BeCN2 (Pmc2_1) | DFT (r2SCAN) | atomic volume: 6.1 Å³ per atom